formula	space group	theory	main component Vzz of the EFG tensor at Mg [×10²¹ V/m²]	ηQ(Mg)	absolute value of the nuclear quadrupole coupling constant of magnesium [MHz]	position of the highest-frequency peak in the magnesium NQR spectrum [MHz]	main component Vzz of the EFG tensor at Ni [×10²¹ V/m²]	ηQ(Ni)
MgNiPdF6	P42nm	r²SCAN+U	0.54	0.45	2.60	0.751	-0.68	0.18